First-principles data

1. NbW7 (P4/mmm): BEEF-vdW density of states within about 0.2 eV of the Fermi level 0.375 states/eV per atom
2. Ta2RuPt (Cmmm), -0.8% uniaxial strain along [001]: r2SCAN density of states within about 0.2 eV of the Fermi level 0.503 states/eV per atom, energy relative to the unstrained cell 0.664 meV/atom, uniaxial stress, positive in tension -1.595 GPa
3. monoclinic La3B2C2As2 (#12): PBEsol density of states within about 0.2 eV of the Fermi level 0.287 states/eV per atom
4. tetragonal Ca5Au4Mg (#123), ε_[001] = +2.4%, uniaxial: SOGGA density of states within about 0.2 eV of the Fermi level 0.674 states/eV per atom, energy relative to the unstrained cell 1.354 meV/atom, uniaxial stress, positive in tension 0.681 GPa